First-principles data

compound  symmetry  system  experimental value  theory  calculated electronic band gap [eV]
LaYSc$_2$O$_6$  P4/mmm, tetragonal  -  -  evGW0@r2SCAN  4.0
Hf$_4$NbSe$_5$Te$_5$  P3m1, trigonal  -  -  HSE06  0.0
Pt$_3$Al$_5$  Cmmm, orthorhombic  -  -  r2SCAN+SOC  0.0
Fe$_4$NiGa$_5$  P4/mmm, tetragonal  -  -  v2-sregTM  0.0
CaPdAl$_2$Ge  I4mm, tetragonal  -  -  r2SCAN+rVV10+SOC  0.0
lead disulfide  P2$_1$/c, monoclinic  -  -  LDA  0.9
Ti$_2$TaNbNi$_2$Al$_{10}$  I4/mmm, tetragonal  -  -  HSE06  0.0
CaLiSeF  P4/nmm, tetragonal  same cell size and shape as SrLiSeF  -  DD-PBE0  4.4
Mo2GaC  R-3m  -  Mo2GaC (MAX phase, P63/mmc): band gap = 0 eV (a metal, no gap)  r²SCAN  0.0
Ta3N5  Cmcm  +1.5% uniaxial strain along [001]  -  HSE06  2.2
SSeTeZn3  Imm2, orthorhombic  +1.5% uniaxial strain along [010]  -  PBEsol  1.0
SrPtS2O  Cmcm  -  -  r²SCAN  0.5
Zn$_2$Si$_2$PSb$_2$As  C2, monoclinic  (001) biaxial strain, ε = +1.5%  -  PBEsol  0.2
rocksalt yttrium(III) nitride  -  -  band gap = 1.5 eV  DD-RSH-CAM  1.1
W3Pb  Pm-3n  +1.5% biaxial strain in the (111) plane, other dimensions held  -  r2SCAN+rVV10  0.0
KHgBr3  Pm-3m  -  -  r²SCAN  0.0